Relaxed structures from a DFT study of these cases:
- N on C's site with added H near the interface of nitrided SiO2 on the polar faces of 4H-SiC
- N on C's site near the interface of nitrided SiO2 on the polar faces of 4H-SiC

They can include metastable forms and reference structures, such as a clean host or a free molecule. Learned potentials proposed many of the starting structures, and made any amorphous part.

A periodic cell (C82H4N14O62Si122, charge +2), relaxed in r2SCAN:
284
Lattice="11.0972 0 0 -0.4268 11.089 0 -0.4669 -0.38 26.8402" pbc="T T T"
C 7.99 0.701 0.546
C 2.03 2.057 0.714
C 3.29 7.286 0.691
C 0.212 7.947 0.683
C 10.133 2.938 0.795
C 6.347 6.512 0.751
N 5.009 1.376 0.927
C 1.22 5.056 0.866
N 8.378 8.786 0.889
N 5.41 9.566 0.868
N 2.455 10.249 0.946
N 10.547 10.97 0.901
N 7.099 3.605 0.976
N 4.197 4.283 0.977
N 9.255 5.823 1.011
Si 7.108 10.009 1.243
Si 9.732 1.136 1.299
Si 6.686 1.9 1.344
Si 5.032 7.851 1.266
Si 1.998 8.549 1.322
Si 10.05 9.288 1.284
Si 1.581 0.324 1.35
Si 3.76 2.587 1.352
Si 0.768 3.329 1.417
Si 8.782 4.133 1.422
Si 5.846 4.776 1.428
Si 2.949 5.514 1.419
Si 8.053 7.075 1.395
Si 4.144 10.757 1.352
Si -0.153 6.248 1.458
C 9.688 1.133 3.215
C 6.713 1.855 3.245
C 4.999 7.772 3.196
C 1.998 8.496 3.23
C 10.13 9.238 3.211
C 7.133 10.028 3.187
C 1.583 0.377 3.251
C 3.717 2.59 3.26
C 0.75 3.332 3.294
C 8.836 4.087 3.299
C 5.86 4.827 3.303
C 2.886 5.563 3.296
C -0.114 6.286 3.318
C 7.984 7.056 3.278
C 4.147 10.732 3.251
Si 6.704 8.297 3.848
Si 8.841 10.486 3.833
Si 6.28 0.138 3.869
Si 3.293 0.869 3.878
Si 0.305 1.603 3.873
Si 8.41 2.353 3.878
Si 5.43 3.089 3.89
Si 2.458 3.828 3.903
Si 10.552 4.559 3.912
Si 7.561 5.328 3.911
Si 4.588 6.062 3.894
Si 1.596 6.786 3.898
Si 9.694 7.536 3.893
Si 3.716 9.004 3.85
Si 0.726 9.736 3.859
C 6.279 0.136 5.789
C 3.298 0.873 5.787
C 0.307 1.605 5.781
C 8.414 2.352 5.782
C 5.436 3.093 5.79
C 2.453 3.834 5.798
C 10.554 4.567 5.803
C 7.561 5.324 5.802
C 4.585 6.063 5.793
C 1.593 6.792 5.803
C 9.692 7.534 5.791
C 6.7 8.282 5.771
C 3.716 9.003 5.775
C 0.732 9.735 5.773
C 8.84 10.48 5.754
Si 1.592 0.369 6.369
Si 9.69 1.113 6.37
Si 6.71 1.861 6.404
Si 3.733 2.603 6.399
Si 0.742 3.336 6.395
Si 8.836 4.085 6.393
Si 5.857 4.824 6.409
Si 2.883 5.563 6.403
Si -0.124 6.301 6.396
Si 7.982 7.048 6.403
Si 5.002 7.781 6.403
Si 2.014 8.514 6.403
Si 10.119 9.253 6.386
Si 7.133 9.996 6.394
Si 4.144 10.727 6.396
C 1.602 0.364 8.284
C 9.694 1.112 8.266
C 6.71 1.863 8.31
C 3.736 2.605 8.294
C 0.744 3.336 8.293
C 8.83 4.091 8.278
C 5.852 4.822 8.31
C 2.884 5.565 8.296
C -0.127 6.307 8.288
C 7.986 7.044 8.312
C 5 7.778 8.31
C 2.013 8.516 8.34
C 10.125 9.259 8.303
C 7.133 9.995 8.309
C 4.139 10.725 8.331
Si -0.107 -0.097 8.85
Si 7.99 0.634 8.922
Si 5.002 1.374 8.93
Si 2.041 2.085 8.878
Si 10.097 2.849 8.851
Si 7.134 3.596 8.929
Si 4.15 4.33 8.941
Si 1.173 5.095 8.883
Si 9.271 5.806 8.925
Si 6.277 6.544 8.938
Si 3.303 7.275 8.946
Si 0.294 8.015 8.928
Si 8.415 8.766 8.926
Si 5.428 9.489 8.937
Si 2.436 10.233 8.909
C 10.092 2.877 10.71
C -0.107 -0.08 10.789
C 8.007 0.641 10.839
C 4.979 1.357 10.834
C 2.039 2.028 10.754
C 7.136 3.598 10.833
C 1.181 5.098 10.753
C 9.278 5.812 10.839
C 6.276 6.544 10.843
C 8.425 8.777 10.844
C 5.4 9.486 10.847
C 4.144 4.327 10.859
C 3.29 7.288 10.863
C 0.317 8.001 10.852
N 2.406 10.23 10.874
H 9.53 10.595 10.857
Si 0.742 3.336 11.161
Si 1.589 0.4 11.548
Si 9.674 1.27 11.479
Si 6.697 1.879 11.453
Si 3.705 2.602 11.477
Si 8.856 4.086 11.451
Si 5.864 4.82 11.491
Si 2.851 5.541 11.503
Si -0.109 6.242 11.505
Si 7.983 7.034 11.453
Si 4.998 7.746 11.51
Si 2 8.464 11.504
Si 7.114 10.004 11.474
Si 4.165 10.736 11.474
Si 10.137 9.112 11.553
C 0.739 3.325 12.885
C 9.732 1.175 13.346
C 6.683 1.883 13.317
C 7.999 7.055 13.315
C 7.107 10.007 13.35
C 4.125 10.708 13.341
C 3.688 2.609 13.378
C 8.903 4.05 13.37
C 5.905 4.83 13.404
C 2.829 5.504 13.436
C 4.973 7.721 13.427
C 1.976 8.496 13.363
C 10.12 9.303 13.402
C 1.595 0.399 13.482
C -0.121 6.248 13.454
Si 0.363 1.845 13.918
Si 2.219 3.737 13.905
Si -0.372 4.378 13.924
Si 7.66 5.329 13.95
Si 3.692 8.977 13.945
Si 6.256 0.164 13.961
Si 3.342 0.892 14.019
Si 8.397 2.365 13.953
Si 5.424 3.129 14.014
Si 9.674 7.561 13.994
Si 6.701 8.259 13.996
Si 8.795 10.553 13.957
Si 4.556 5.957 14.079
Si 1.575 6.726 14.106
Si 0.727 9.73 14.099
C 0.746 3.29 15.211
H 6.713 8.263 15.474
O 3.636 0.959 15.634
O 8.387 2.182 15.581
O 7.961 5.454 15.554
O 3.481 8.955 15.557
O 8.556 10.74 15.582
N 6.294 0.404 15.694
O 4.549 5.673 15.709
N 9.501 7.783 15.687
N 5.374 3.1 15.764
N 0.741 9.428 15.826
N 1.644 6.804 15.869
Si 7.917 0.745 16.221
Si 5.052 1.463 16.318
H 0.731 3.256 16.3
Si 2.142 8.441 16.327
Si 8.991 6.321 16.463
O 10.373 5.45 16.69
Si -0.623 8.784 16.724
Si 5.016 4.496 16.763
Si 0.623 6.255 17.2
O 6.138 5.176 17.716
O 0.043 7.689 17.726
O 7.902 0.854 17.79
O 3.917 3.926 17.843
O 8.228 6.777 17.774
O 2.609 8.422 17.841
O 9.762 9.703 17.835
O 4.9 1.512 17.924
O 1.171 5.653 18.613
Si 6.878 6.35 18.554
O 5.955 7.673 18.703
O 0.283 0.651 18.837
Si 3.994 2.588 18.781
O 2.513 1.988 18.976
Si 10.014 10.474 19.24
Si 7.615 0.378 19.31
O 6.021 10.336 19.34
Si 2.473 8.854 19.388
O 2.077 10.42 19.372
Si 1.723 0.738 19.588
O 9.001 -0.254 19.8
Si 5.538 8.831 19.767
O 7.443 5.8 19.949
Si 0.69 6.364 20.046
O 3.948 8.768 20.02
O 7.416 1.736 20.15
O 10.15 6.204 20.114
O 1.429 7.83 20.096
O 4.636 2.809 20.23
O -0.371 9.802 20.566
Si 8.816 5.513 20.769
O 8.936 3.887 20.878
O 1.421 0.854 21.186
O 6.239 8.435 21.158
Si 7.926 2.707 21.36
O 1.206 5.638 21.398
Si 5.135 2.615 21.758
Si 0.214 10.661 21.843
O 6.554 3.383 21.919
O 5.44 1.068 22.157
O 8.585 6.145 22.226
O 7.591 10.425 22.164
O 8.66 1.83 22.51
Si 6.609 9.201 22.518
O 10.527 0.028 22.783
O 3.986 3.118 22.759
O 1.268 9.889 22.802
Si 8.973 0.319 23.008
Si 1.306 5.775 23.004
O 5.307 9.801 23.257
O 2.365 6.914 23.442
Si 5.277 0.231 23.535
Si 7.735 6.611 23.499
O 7.345 8.165 23.47
O 1.834 4.367 23.566
O 6.402 5.705 23.664
O -0.089 6.13 23.731
O 3.717 0.221 23.871
Si 3.191 3.658 24.046
Si 2.039 10.347 24.161
O 8.624 0.005 24.576
O 4.599 7.314 24.72
O 6.136 0.864 24.78
O 4.207 4.674 24.791
Si 5.305 5.855 24.829
O 8.64 6.527 24.818
Si 3 7.518 24.79
O 2.577 9.051 24.942
O 1.507 0.12 25.131
O 2.658 2.527 25.078
Si 10.133 6.048 25.088
O -0.051 2.151 25.206
O 8.269 2.368 25.351
Si 7.599 0.865 25.503
O 9.993 4.467 25.466
Si 1.427 1.646 25.67
Si 9.738 2.908 25.809
O 2.523 6.693 26.12
O -0.281 7.141 26.12
O 6.146 5.848 26.209
H 0.797 4.682 26.615

A periodic cell (C82H4N14O62Si122), relaxed in r2SCAN:
284
Lattice="11.0972 0 0 -0.4268 11.089 0 -0.4669 -0.38 26.8402" pbc="T T T"
C 7.983 0.7 0.548
C 2.025 2.058 0.715
C 3.285 7.287 0.696
C 0.206 7.947 0.688
C 10.127 2.938 0.798
C 6.339 6.513 0.757
N 5.004 1.376 0.925
C 1.214 5.057 0.862
N 8.372 8.784 0.89
N 5.404 9.563 0.866
N 2.448 10.248 0.941
N 10.541 10.97 0.898
N 7.093 3.604 0.976
N 4.193 4.282 0.972
N 9.247 5.821 1.006
Si 9.726 1.134 1.311
Si 5.026 7.85 1.283
Si 1.992 8.549 1.334
Si 10.044 9.287 1.299
Si 7.1 10.005 1.259
Si 1.575 0.323 1.363
Si 6.679 1.899 1.358
Si 3.757 2.587 1.364
Si 0.762 3.332 1.427
Si 8.775 4.133 1.436
Si 5.841 4.774 1.439
Si 2.943 5.512 1.427
Si 8.047 7.074 1.407
Si 4.138 10.756 1.362
Si -0.161 6.247 1.466
C 9.679 1.132 3.212
C 6.707 1.852 3.25
C 4.994 7.77 3.199
C 1.992 8.494 3.23
C 10.123 9.238 3.212
C 7.124 10.027 3.19
C 4.141 10.731 3.247
C 1.576 0.378 3.251
C 3.712 2.59 3.26
C 0.744 3.334 3.292
C 8.83 4.085 3.303
C 5.855 4.826 3.305
C 2.882 5.56 3.293
C -0.122 6.284 3.314
C 7.979 7.054 3.28
Si 8.834 10.487 3.848
Si 6.269 0.136 3.888
Si 3.289 0.867 3.89
Si 0.294 1.605 3.882
Si 8.405 2.35 3.896
Si 5.425 3.087 3.903
Si 2.452 3.825 3.914
Si 10.546 4.561 3.927
Si 7.556 5.326 3.925
Si 4.582 6.061 3.906
Si 1.588 6.781 3.904
Si 9.689 7.535 3.906
Si 6.699 8.295 3.863
Si 3.712 9.005 3.862
Si 0.72 9.737 3.875
C 6.262 0.132 5.797
C 3.293 0.873 5.78
C 0.291 1.612 5.769
C 8.409 2.346 5.792
C 5.432 3.092 5.793
C 2.446 3.83 5.799
C 10.547 4.571 5.808
C 7.557 5.322 5.807
C 4.58 6.06 5.796
C 1.585 6.78 5.789
C 9.688 7.533 5.79
C 6.696 8.28 5.772
C 3.716 9.002 5.766
C 0.728 9.735 5.773
C 8.83 10.481 5.753
Si 1.581 0.385 6.376
Si 9.69 1.105 6.407
Si 6.703 1.854 6.423
Si 3.728 2.597 6.411
Si 0.732 3.335 6.41
Si 8.833 4.081 6.412
Si 5.853 4.822 6.422
Si 2.874 5.559 6.414
Si -0.127 6.308 6.423
Si 7.982 7.048 6.419
Si 4.997 7.782 6.415
Si 2.018 8.499 6.399
Si 10.11 9.257 6.404
Si 7.123 9.997 6.41
Si 4.12 10.721 6.437
C 1.585 0.43 8.232
C 9.7 1.091 8.289
C 6.699 1.854 8.318
C 3.74 2.606 8.295
C 0.734 3.35 8.297
C 8.829 4.087 8.288
C 5.852 4.82 8.315
C 2.883 5.551 8.299
C -0.127 6.333 8.301
C 7.983 7.041 8.316
C 5.004 7.772 8.313
C 2.048 8.456 8.27
C 10.089 9.256 8.282
C 7.111 9.994 8.31
C 4.079 10.709 8.356
Si 7.995 0.626 8.933
Si 4.981 1.348 8.939
Si 2.038 2.096 8.872
Si 10.094 2.827 8.868
Si 7.131 3.588 8.936
Si 4.15 4.324 8.945
Si 1.158 5.11 8.889
Si 9.281 5.811 8.931
Si 6.281 6.545 8.943
Si 3.303 7.267 8.934
Si 8.406 8.773 8.931
Si 5.396 9.499 8.944
Si -0.488 10.943 8.95
Si 0.322 8.095 8.964
Si 2.266 10.188 8.962
H 0.82 9.77 9.597
C 10.089 2.837 10.725
C 7.991 0.632 10.841
C 4.981 1.359 10.845
C 2.059 2.049 10.75
C 7.137 3.595 10.837
C 1.171 5.102 10.759
C 9.276 5.805 10.843
C 6.278 6.547 10.846
C 8.412 8.782 10.838
C -0.1 -0.087 10.871
C 4.149 4.335 10.863
C 3.281 7.293 10.861
C 0.291 8.017 10.889
C 5.398 9.486 10.857
N 2.461 10.241 10.942
Si 0.735 3.328 11.155
Si 6.703 1.871 11.449
Si 8.868 4.066 11.443
Si 7.994 7.05 11.444
Si 1.585 0.407 11.529
Si 9.71 1.151 11.454
Si 3.708 2.608 11.472
Si 5.869 4.824 11.485
Si 2.844 5.546 11.493
Si -0.116 6.269 11.503
Si 4.992 7.751 11.502
Si 1.985 8.481 11.512
Si 10.116 9.283 11.492
Si 7.12 10.002 11.462
Si 4.164 10.735 11.486
C 0.74 3.326 12.883
C 6.686 1.885 13.322
C 8.002 7.06 13.313
C 9.726 1.175 13.357
C 3.692 2.615 13.383
C 8.904 4.052 13.369
C 5.908 4.834 13.404
C 2.829 5.508 13.437
C 4.972 7.724 13.428
C 1.977 8.498 13.381
C 10.113 9.314 13.405
C 7.111 10.01 13.354
C 4.136 10.714 13.363
C 1.605 0.412 13.497
C -0.124 6.25 13.462
Si 0.359 1.842 13.911
Si 8.408 2.363 13.944
Si 2.217 3.739 13.901
Si -0.371 4.381 13.913
Si 7.667 5.333 13.937
Si 3.694 8.984 13.948
Si 6.262 0.164 13.96
Si 3.34 0.896 14.023
Si 5.428 3.131 14.003
Si 9.678 7.583 13.973
Si 6.704 8.264 13.985
Si 8.804 10.556 13.963
Si 4.556 5.964 14.067
Si 1.57 6.731 14.097
Si 0.716 9.745 14.087
C 0.743 3.297 15.207
H 6.713 8.258 15.466
O 3.639 0.971 15.647
O 8.384 2.196 15.585
O 7.956 5.456 15.554
O 3.491 8.952 15.57
O 8.551 10.74 15.599
N 6.299 0.41 15.705
O 4.552 5.683 15.709
N 9.507 7.78 15.685
N 5.377 3.106 15.765
N 0.74 9.436 15.833
N 1.64 6.806 15.875
Si 7.921 0.757 16.212
Si 5.059 1.469 16.31
H 0.728 3.269 16.297
Si 2.138 8.447 16.314
Si 8.991 6.324 16.447
Si 5.014 4.499 16.746
O 10.365 5.451 16.713
Si -0.622 8.783 16.714
Si 0.617 6.264 17.192
O 6.128 5.175 17.724
O 0.037 7.694 17.737
O 7.912 0.87 17.79
O 3.916 3.935 17.843
O 8.229 6.775 17.77
O 2.598 8.434 17.839
O 9.758 9.696 17.84
O 4.906 1.521 17.926
Si 6.878 6.351 18.538
O 1.167 5.662 18.616
O 5.959 7.677 18.7
O 0.287 0.652 18.834
Si 3.998 2.596 18.769
O 2.516 1.995 18.983
Si 10.012 10.476 19.23
Si 7.621 0.388 19.296
O 6.029 10.341 19.341
Si 2.472 8.859 19.38
O 2.082 10.428 19.395
Si 1.723 0.745 19.586
O 9.006 -0.236 19.805
Si 5.539 8.836 19.757
O 7.437 5.808 19.946
Si 0.685 6.377 20.036
O 3.95 8.774 20.013
O 10.144 6.216 20.121
O 1.433 7.839 20.105
O 7.41 1.739 20.152
O 4.632 2.817 20.228
O -0.376 9.808 20.566
Si 8.807 5.522 20.762
O 8.929 3.894 20.879
O 1.408 0.868 21.184
O 6.235 8.44 21.154
Si 7.92 2.711 21.357
O 1.194 5.649 21.395
Si 5.129 2.618 21.751
Si 0.206 10.671 21.838
O 6.549 3.386 21.921
O 5.437 1.073 22.155
O 8.573 6.148 22.224
O 7.588 10.427 22.165
O 8.655 1.834 22.508
Si 6.603 9.204 22.514
O 10.52 0.033 22.783
O 3.981 3.118 22.756
O 1.263 9.901 22.797
Si 8.966 0.324 23.011
Si 1.292 5.78 23.001
O 5.302 9.807 23.251
O 2.345 6.922 23.443
Si 5.276 0.237 23.534
Si 7.728 6.612 23.5
O 7.336 8.166 23.466
O 1.829 4.372 23.553
O 6.396 5.705 23.665
O -0.102 6.126 23.731
O 3.714 0.228 23.865
Si 3.182 3.66 24.043
Si 2.035 10.356 24.158
O 8.615 0.005 24.576
O 4.589 7.316 24.69
O 6.136 0.866 24.776
O 4.199 4.678 24.781
Si 5.296 5.86 24.83
O 8.634 6.53 24.814
Si 2.992 7.523 24.79
O 2.576 9.059 24.929
O 1.501 0.129 25.122
O 2.646 2.53 25.069
Si 10.125 6.047 25.096
O -0.058 2.154 25.207
O 8.266 2.363 25.348
Si 7.595 0.862 25.518
O 9.98 4.464 25.456
Si 1.419 1.649 25.681
Si 9.731 2.907 25.821
O 2.527 6.7 26.117
O -0.288 7.143 26.117
O 6.13 5.861 26.207
H 0.793 4.682 26.613

A periodic cell (C82H4N14O62Si122, charge +1, net moment 1 μB), relaxed in r2SCAN:
284
Lattice="11.0972 0 0 -0.4268 11.089 0 -0.4669 -0.38 26.8402" pbc="T T T"
C 7.983 0.7 0.538
C 2.025 2.057 0.707
C 6.342 6.511 0.748
C 3.287 7.283 0.685
C 0.21 7.946 0.675
C 10.129 2.938 0.787
N 5.003 1.374 0.917
C 1.218 5.057 0.854
N 8.373 8.784 0.878
N 5.403 9.562 0.855
N 2.449 10.247 0.935
N 10.542 10.969 0.889
N 7.094 3.605 0.968
N 4.193 4.282 0.969
N 9.252 5.823 0.999
Si 7.1 10.005 1.237
Si 1.576 0.322 1.346
Si 9.727 1.134 1.294
Si 6.678 1.899 1.34
Si 5.027 7.849 1.268
Si 1.996 8.546 1.316
Si 10.046 9.286 1.278
Si 4.138 10.754 1.347
Si 3.756 2.586 1.35
Si 0.764 3.332 1.411
Si 8.777 4.135 1.418
Si 5.842 4.774 1.428
Si 2.945 5.512 1.419
Si 8.048 7.074 1.391
Si -0.155 6.247 1.453
C 1.579 0.375 3.24
C 9.681 1.133 3.203
C 6.705 1.853 3.235
C 4.994 7.769 3.193
C 1.997 8.49 3.216
C 10.125 9.234 3.197
C 7.123 10.025 3.171
C 4.143 10.728 3.241
C 3.712 2.59 3.252
C 0.747 3.336 3.28
C 8.832 4.089 3.289
C 5.855 4.825 3.3
C 2.883 5.561 3.292
C -0.116 6.283 3.308
C 7.977 7.054 3.269
Si 6.699 8.295 3.848
Si 0.726 9.73 3.846
Si 8.83 10.482 3.818
Si 6.275 0.137 3.867
Si 3.291 0.868 3.873
Si 0.301 1.608 3.86
Si 8.4 2.356 3.869
Si 5.425 3.087 3.891
Si 2.453 3.826 3.903
Si 10.548 4.558 3.911
Si 7.557 5.326 3.912
Si 4.584 6.06 3.897
Si 1.592 6.784 3.898
Si 9.688 7.528 3.885
Si 3.711 9.002 3.851
C 0.74 9.718 5.744
C 8.817 10.473 5.723
C 6.271 0.135 5.783
C 3.297 0.873 5.77
C 0.304 1.621 5.753
C 8.4 2.359 5.76
C 5.429 3.091 5.789
C 2.448 3.833 5.796
C 10.549 4.566 5.8
C 7.556 5.322 5.801
C 4.58 6.061 5.793
C 1.589 6.788 5.802
C 9.686 7.522 5.769
C 6.694 8.278 5.767
C 3.713 9.001 5.773
Si 1.579 0.363 6.346
Si 9.681 1.113 6.337
Si 6.706 1.859 6.406
Si 3.726 2.598 6.402
Si 0.737 3.335 6.397
Si 8.832 4.082 6.397
Si 5.853 4.821 6.414
Si 2.878 5.56 6.409
Si -0.13 6.302 6.401
Si 7.98 7.047 6.407
Si 4.997 7.78 6.409
Si 2.011 8.511 6.406
Si 10.114 9.253 6.354
Si 7.125 9.994 6.392
Si 4.136 10.727 6.4
C 9.64 1.146 8.235
Si -0.139 -0.118 8.254
C 1.636 0.369 8.268
C 6.703 1.859 8.31
C 3.731 2.603 8.295
C 0.738 3.326 8.296
C 8.829 4.088 8.282
C 5.849 4.819 8.312
C 2.878 5.562 8.299
C -0.13 6.303 8.291
C 7.98 7.042 8.313
C 4.994 7.776 8.313
C 2.005 8.518 8.344
C 10.101 9.195 8.272
C 7.13 9.993 8.305
C 4.136 10.724 8.332
Si 7.983 0.628 8.938
Si 4.998 1.373 8.937
Si 2.039 2.079 8.894
Si 10.093 2.839 8.87
Si 7.133 3.591 8.935
Si 4.148 4.328 8.947
Si 1.165 5.089 8.892
Si 9.267 5.804 8.931
Si 6.275 6.542 8.943
Si 8.408 8.765 8.943
Si 5.426 9.489 8.944
Si 2.434 10.235 8.927
Si 3.294 7.276 8.954
Si 0.285 8.014 8.95
H 0.075 -0.081 10.041
C 10.094 2.824 10.728
C 8.005 0.629 10.846
C 4.986 1.357 10.843
C 2.06 2.04 10.769
C 7.14 3.594 10.838
C 1.171 5.097 10.761
C 9.278 5.801 10.843
C 6.278 6.546 10.848
C 8.42 8.781 10.848
C 4.15 4.333 10.864
C 3.28 7.291 10.87
C 0.29 8.033 10.87
C 5.402 9.485 10.855
N 2.43 10.234 10.893
C -0.066 -0.105 11.119
Si 0.736 3.324 11.17
Si 9.703 1.163 11.507
Si 6.711 1.871 11.459
Si 3.715 2.609 11.484
Si 8.87 4.061 11.453
Si 5.871 4.822 11.492
Si 2.846 5.541 11.503
Si -0.115 6.267 11.504
Si 7.993 7.044 11.454
Si 4.994 7.747 11.511
Si 1.982 8.475 11.51
Si 7.126 10.001 11.476
Si 4.17 10.734 11.484
Si 1.629 0.423 11.62
Si 10.11 9.245 11.553
C 0.741 3.318 12.897
C 6.689 1.884 13.328
C 8.002 7.056 13.321
C 9.723 1.177 13.395
C 3.697 2.612 13.393
C 8.906 4.048 13.377
C 5.909 4.832 13.407
C 2.83 5.506 13.439
C 4.972 7.722 13.431
C 1.973 8.501 13.376
C 10.111 9.296 13.445
C 7.113 10.008 13.363
C 4.131 10.712 13.358
C -0.122 6.251 13.459
C 1.626 0.413 13.554
Si 0.362 1.844 13.944
Si 2.221 3.739 13.912
Si -0.369 4.382 13.923
Si 7.666 5.33 13.948
Si 6.264 0.163 13.97
Si 8.404 2.365 13.972
Si 5.432 3.131 14.016
Si 9.675 7.57 14.003
Si 6.704 8.26 13.996
Si 3.691 8.98 13.951
Si 8.802 10.55 13.991
Si 3.354 0.898 14.056
Si 4.558 5.96 14.076
Si 1.572 6.728 14.104
Si 0.719 9.735 14.119
C 0.75 3.306 15.221
H 6.711 8.255 15.476
O 8.377 2.196 15.609
O 7.957 5.445 15.561
O 3.483 8.948 15.568
O 8.549 10.735 15.62
N 6.302 0.406 15.709
O 3.656 0.97 15.67
O 4.552 5.678 15.712
N 9.504 7.762 15.707
N 5.387 3.107 15.772
N 1.642 6.796 15.876
N 0.742 9.42 15.853
Si 7.921 0.752 16.234
Si 5.075 1.472 16.331
H 0.737 3.284 16.31
Si 2.143 8.433 16.332
Si 8.992 6.303 16.468
O 10.372 5.434 16.712
Si -0.622 8.765 16.736
Si 5.014 4.498 16.759
Si 0.623 6.245 17.201
O 6.127 5.174 17.731
O 0.047 7.675 17.746
O 7.902 0.864 17.807
O 3.912 3.928 17.842
O 8.235 6.754 17.788
O 2.617 8.406 17.849
O 4.928 1.527 17.942
O 9.756 9.679 17.854
O 1.174 5.642 18.619
Si 6.878 6.343 18.558
O 5.966 7.673 18.709
O 0.296 0.636 18.834
Si 4.003 2.595 18.781
O 2.528 1.977 18.983
Si 10.017 10.467 19.242
Si 7.621 0.382 19.319
Si 2.481 8.841 19.39
O 6.032 10.334 19.358
O 2.087 10.409 19.385
Si 1.733 0.727 19.586
O 9.013 -0.236 19.814
Si 5.545 8.827 19.772
O 7.436 5.794 19.961
Si 0.691 6.359 20.042
O 3.956 8.761 20.028
O 10.15 6.202 20.121
O 1.438 7.821 20.107
O 7.412 1.736 20.167
O 4.637 2.83 20.235
O -0.37 9.794 20.571
Si 8.813 5.516 20.773
O 8.935 3.89 20.895
O 1.422 0.85 21.184
O 6.245 8.427 21.165
Si 7.925 2.708 21.372
O 1.203 5.628 21.396
Si 5.132 2.618 21.758
Si 0.214 10.658 21.842
O 6.553 3.38 21.937
O 5.43 1.068 22.151
O 8.584 6.157 22.227
O 7.592 10.423 22.168
O 8.663 1.829 22.518
Si 6.608 9.2 22.522
O 10.529 0.025 22.785
O 3.98 3.116 22.758
O 1.269 9.886 22.802
Si 8.975 0.317 23.012
Si 1.299 5.773 23
O 5.303 9.803 23.251
O 2.354 6.916 23.436
Si 5.275 0.232 23.53
Si 7.733 6.614 23.502
O 7.341 8.168 23.482
O 1.83 4.368 23.568
O 6.401 5.704 23.66
O -0.096 6.128 23.724
O 3.715 0.22 23.872
Si 3.187 3.657 24.046
Si 2.038 10.346 24.161
O 8.624 0.001 24.579
O 4.595 7.313 24.695
O 6.137 0.865 24.77
O 4.206 4.673 24.785
Si 5.301 5.856 24.823
O 8.637 6.525 24.819
Si 2.997 7.516 24.784
O 2.576 9.049 24.938
O 1.503 0.12 25.125
O 2.654 2.524 25.073
Si 10.131 6.045 25.086
O -0.055 2.148 25.198
O 8.266 2.365 25.342
Si 7.597 0.863 25.504
O 9.991 4.463 25.453
Si 1.422 1.644 25.67
Si 9.734 2.906 25.806
O 2.531 6.687 26.111
O -0.279 7.139 26.11
O 6.138 5.855 26.202
H 0.8 4.686 26.604
